DFT results

Formula & Space group & Theory & Isotropic shear modulus μ (Hill approximation) [GPa] & Isotropic Young's modulus in the Voigt–Reuss–Hill (VRH) scheme [GPa] & C$_{11}$ [GPa] & C$_{12}$ [GPa] & C$_{13}$ [GPa] & C$_{33}$ [GPa] \\
\hline
intermetallic Pt$_2$Pd$_3$Cu & P4/mmm, no. 123 & PET-OMat-S (machine-learned potential) & 52.98 & 145.4 & 283.8 & 128.0 & 167.8 & 213.5 \\